First-principles data

Formula	Symmetry	Method	Remark	Result
TiGeO4	P-421m, No. 113	r²SCAN	-	calculated E_gap 1.97 eV
NbNi15Al4	P4/mmm, No. 123	r²SCAN	-	cell volume per atom 11.2 Å^3/atom
Li2NiO2	P-3m1, No. 164	HSE06	the magnetic order is undecided	maximum local moment m_max 1.70 μ_B; μ_0M_s 0.00 T; energetic preference for ferromagnetism over the lowest-lying alternative ordering -1 meV per magnetic atom
Ba2LuBiO6	R-3	r²SCAN	-	enthalpy of formation -2.68 eV atom⁻¹